SrSnVO5 (space group C2/c)
functional: r2SCAN+U
average Bader charge of Sr: 1.66 e
average Bader charge of Sn: 2.59 e
average Bader charge of V: 2.11 e
average Bader charge of O: -1.27 e

CsCdPdF5 (space group #74)
functional: r2SCAN meta-GGA
average Bader charge of Cs: 0.94 e
average Bader charge of Cd: 1.51 e
average Bader charge of Pd: 1.09 e
average Bader charge of F: -0.71 e

Y3AgSnS7 (space group #173)
functional: r2SCAN meta-GGA
average Bader charge of Ag: 0.31 e
average Bader charge of Y: 2.06 e
average Bader charge of Sn: 1.62 e
average Bader charge of S: -1.16 e

NbMnGaC (space group #164)
functional: r2SCAN meta-GGA
average Bader charge of Nb: 1.22 e
average Bader charge of Mn: 0.85 e
average Bader charge of Ga: -0.47 e
average Bader charge of C: -1.60 e